When SrPdPt2 [R-3m] is calculated with r2SCAN, the elastic constant C11 is 221 GPa, the elastic constant C12 is 103 GPa, the elastic constant C13 is 90.7 GPa, the elastic constant C33 is 221 GPa, the elastic constant C44 is 50.5 GPa and the elastic constant C14 is 7.8 GPa.
When KCuAsCl6 [C2] is calculated with r2SCAN+rVV10, the closest Cu–Cl contact distance is 2.26 Å, the closest As–Cl contact distance is 2.31 Å and the closest K–Cl contact distance is 3.03 Å.
When Co(SCN)2 [C2/m] is calculated with r2SCAN+rVV10, the mdh* is 3.8 m0, the effective density of states at the valence band edge at room temperature is 1.8e+20 per cm³ and the energy separation to the next valence band of the same spin is 0.10 eV.
When D019 WCo3 [P6_3/mmc] is calculated with r2SCAN, the N(EF) is 0.67 per eV per atom.
We ran r2SCAN on Hf6C [P-31m] and found that its volume-normalized absorption cross section of a small nanosphere in water (400–700 nm) is 14 μm²/μm³ and its volume-normalized absorption cross section of a small nanosphere in water (700–1350 nm) is 5.1 μm²/μm³.
We ran r2SCAN+rVV10 on CsCaCdI5 [C2/c] and found that its closest Cd–I contact distance is 2.79 Å, its closest Ca–I contact distance is 3.00 Å and its closest Cs–I contact distance is 3.73 Å.
We ran r2SCAN on V4C3As [P6_3/mmc] and found that its free-carrier plasma frequency is 3.06 eV, its vF,rms is 2.45 ×10⁵ m/s, its resistivity–mean free path product (ρλ) is 14.0 ×10⁻¹⁶ Ω m², its min. plasma freq. is 2.94 eV, its maximum Drude plasma frequency is 3.13 eV and its best-axis ρλ is 14.0 ×10⁻¹⁶ Ω m².
When CaY2Au4In [R-3m] is calculated with r2SCAN, the Vzz at the In nucleus is 2.71 ×10²¹ V/m², the asymmetry parameter η of the In EFG tensor is 0.00, the magnitude of CQ(In) is 50.5 MHz and the highest In NQR frequency is 8.42 MHz.
When Ca4NTe2 [I4/mmm] is calculated with r2SCAN+rVV10, the N 2p PDOS per atom integrated over occupied states is 4.9, the mean energy of the filled nitrogen 2p states measured from the Fermi level is -3.63 eV, the Te 5s PDOS per atom integrated over occupied states is 1.8, the mean energy of the filled tellurium 5s states measured from the Fermi level is -13.29 eV, the Te 5p PDOS per atom integrated over occupied states is 5.3 and the mean energy of the filled tellurium 5p states measured from the Fermi level is -4.95 eV.
We ran r2SCAN+U on Ba2SmMoO6 [P-1] and found that its me* at 2° from [111] is 0.67 m0 and its me* at 4° from c is 0.68 m0.
We ran r2SCAN shifted to the HSE06 gap on BaCO3 [Pmmn] and found that its RI (long-wavelength limit) is 1.74, its high-frequency dielectric constant ε∞ is 3.03, its refractive index at 589 nm is 1.76, its optical birefringence (λ → ∞) is 0.162, its birefringence at 589 nm is 0.171 and its Abbe value is 60. Experiment gives BaCO3 (Pnma) a refractive index of 1.6 (pigment). Experiment gives BaCO3 (witherite, Pnma) a size of the birefringence of 0.148 (single crystal, at 589 nm).
We ran r2SCAN on KLi4TlBi2 [P4/mmm] and found that its formation enthalpy is -0.5 eV per atom.
When LaPdSn5 [P4/mmm] is calculated with r2SCAN, the La 5d PDOS per atom integrated over occupied states is 2.3, the mean energy of the filled lanthanum 5d states measured from the Fermi level is -3.24 eV, the La 4f PDOS per atom integrated over occupied states is 0.3, the mean energy of the filled lanthanum 4f states measured from the Fermi level is -1.37 eV, the Pd 4d PDOS per atom integrated over occupied states is 9.3 and the mean energy of the filled palladium 4d states measured from the Fermi level is -3.82 eV.
When In7AlSb8 [F-43m] is calculated with r2SCAN+rVV10, the average volume per atom is 34 A^3/atom.
We ran r2SCAN+rVV10 on C7H6Cl3NO [P2_12_12_1] and found that its energy above hull (E_hull) is 325 meV atom⁻¹, its cohesive energy Ec is 4.59 eV per atom and its density is 1.71 g cm⁻³.
When CrNpO4(OH)2 [P-1] is calculated with r2SCAN, the theoretical min. direct gap is 0.09 eV and the theoretical fundamental gap including spin–orbit effects is 0.05 eV.